DFT results

1. a-SiO$_{2}$ terminated by OH at an areal density of 4.1 nm⁻², band of the Si-O stretch of OH bonded to Si (mixed with the motion of the slab's own bonds; the lower in wavenumber of 2 such; one mode per cell) at the reacting site before the step O-H* + O-SiMe2(NMe2)* → (O)2SiMe2* + HNMe2 (earlier: SiMe2(NMe2)2 binds at O-H and loses NMe2 as HNMe2), supercell cross-section 1.5 nm²: r²SCAN+rVV10 (remark: such values missed their lab check in r2SCAN+rVV10; one small patch, and a learned potential made the glass) harmonic wavenumber 935 cm-1, harmonic wavenumber with D in place of H 927 cm-1
2. HF attack on a GeH(OH)$_{2}$-SiH$_{3}$ cluster representing SiGe with Ge–Si bond rupture in aqueous medium, 3 additional explicit water molecules, 1 M etchant, associative pathway, not the lowest path found: DLPNO-CCSD(T)/CBS//B3LYP-D4 plus ωB97M-V/SMD solvation (remark: this method missed its lab check; ωB97M-V's barriers for Ge and SiGe are far above those from measured etch rates) Gibbs energy barrier at 25 °C (largest rise from the reactants or any minimum reached first) 175.1 kJ/mol
3. CCHCHCC adsorbed on the Ru(10$\bar{1}$1) surface: optB88-vdW//rev-vdW-DF2 (remark: the same calculation in rev-vdW-DF2 missed its lab check) formation energy (against CH4(g) and H2(g)) 4.62 eV
4. (Zn, Zr) co-doped layered hexagonal GaN with 4.17% Zn and 4.17% Zr on the cation sites, layers held flat, unstressed, disorder represented by a single Ga$_{44}$Zn$_{2}$Zr$_{2}$N$_{48}$ quasirandom cell: r²SCAN+rVV10 mean Bader charge of Ga 1.70 e, mean Bader charge of Zn 1.14 e, mean Bader charge of Zr 2.33 e, mean Bader charge of N -1.70 e
5. a-HfO$_{2}$ with an OH site density of 6.7 sites/nm², reaction O-H* + HfCl4 → O-HfCl3* + HCl at a full inhibitor layer of 2,2,6,6-tetramethyl-3,5-heptanedione (enol) (bound by Hthd + OH* → C11H19O2* + H2O; 1.7 per nm²), less one molecule per cell,, simulation cell cross-section 1.19 nm²: r²SCAN+rVV10 (remark: not checked against measurements; one patch of a glass that a learned potential made) reaction energy (from the separated reactants to the separated products) -1.39 eV
6. homogeneous gas reaction SiHF$_{3}$ + H → SiF$_{3}$ + H$_{2}$ (abstraction by H): ωB97X-D3(BJ) Si-H distance (reacting bond in the first reactant) 1.46 Å, Si-H Mayer bond order (reacting bond in the first reactant) 0.97, Hirshfeld charge on the Si in the first reactant 0.61 e
7. interstitial N at the coincidence interface of Si-terminated CoSi2(111) with N-terminated WC-type TaN(0001), one solute atom per 0.86 nm², matched at 7:12 surface cells, rotated by 10.9°, TaN strained by -2.2% and -2.2%: RPBE (remark: not checked against measurements; an idealized interface, with no sites tried inside the TaN; a lower structure may exist; the clean interface may be only metastable) segregation energy from an interstitial site in bulk CoSi2 (negative if bound) (most stable site) -2.10 eV
8. C (Fd-3m), F migration by the interstitial mechanism, path: the lowest for long-range travel, charge -1: r²SCAN (remark: depends on the cell's size; a rival form or path lies close; this method missed its lab check) migration volume (positive if pressure raises the barrier) -0.7 Å³, slope of the migration barrier with tensile biaxial strain in the (001) plane (minimum over orientations) 1 meV/%, slope of the migration barrier with tensile biaxial strain in the (001) plane (maximum over orientations) 107 meV/%, slope of the migration barrier with tensile strain under uniaxial stress along [110] (minimum over orientations) -181 meV/%, slope of the migration barrier with tensile strain under uniaxial stress along [110] (maximum over orientations) 287 meV/%
9. (2×1)-reconstructed Si$_{0.5}$Ge$_{0.5}$(100) with each dimer atom capped by a single H, C atom (in C5H13AlO; bonded to 3 H and C; one of 2 alike) of reacted AlMe2(OiPr) (inserted into a surface Ge-Si bond), at a coverage of 0.82/nm²: PBEsol ΔSCF on r²SCAN+rVV10 geometries (remark: its lab check passed, but had no case like this; one random arrangement of the alloy; other products may be lower) core-level C 1s binding energy (from the vacuum level of the adsorbate-free surface, calibrated to one measured line) 289.86 eV
10. interstitial H$_{2}$ molecule in amorphous In-Ga-Zn oxide (In:Ga:Zn = 2:2:1): r²SCAN (remark: a learned potential made the glass; not checked against measurements) standard deviation over sites beside voids of the lowest single-hop barrier (charge 0, H2 moves to another place) 0.27 eV, standard deviation over sites beside voids of the lowest single-hop barrier (charge 0, from H2 to one H on metal and a hydroxyl) 0.30 eV
11. GaAs (F-43m), in uniaxial strain normal to (110), lateral lattice held: RPBE true tensile stress (at 18% tensile strain) 10.8 GPa, true tensile stress (at 21% tensile strain) 11.1 GPa, true tensile stress (at 24% tensile strain) 11.2 GPa, true tensile stress (at 27% tensile strain) 11.0 GPa, true tensile stress (at 30% tensile strain) 10.7 GPa
12. gaseous Ru(cyclo[C(CH2CH2)CHCHCHCH])(EtCp): ωB97M-V//ωB97X-D3(BJ) ground-state spin multiplicity 2